Calculated properties

Within hybrid DFT (HSE06), a two-dimensional structure of WSeTe (remark: doubtful) is found to have a conduction band minimum below the vacuum level of 2.97 eV.
Within rSCAN, a two-dimensional structure of Bi₂S₃ (biaxial strain ε∥ = +3.6%) is found to have a conduction band minimum below the vacuum level of 5.76 eV.
Within HSE03, a two-dimensional structure of InGaSSe (+2% uniaxial strain along the shortest lattice vector) (remark: doubtful) is found to have a conduction band minimum below the vacuum level of 4.46 eV.
A two-dimensional structure of ScGe₂SbS₅ (biaxial strain ε∥ = +1.5%) was studied in SCAN (remark: doubtful), where its conduction band minimum below the vacuum level equals 5.77 eV.